Simulation summary

At the HSE level, CaCd5Se6 (C2/m) shows a computed smallest direct gap of 1.304 eV.

At the HSE level, HfFeCd4 (F-43m) (on the lattice of HfFeZn4) shows a computed smallest direct gap of 0.753 eV.

At the SCAN0 level, TaAg<sub>2</sub>LiSe<sub>4</sub> (I-4) (-1.5% strain applied along the [100] axis) shows a computed smallest direct gap of 3.406 eV.

According to SCAN, SnKAs (P6<sub>3</sub>mc) ((10-10) in-plane biaxial strain of -1%) has a computed smallest direct gap of 0.589 eV.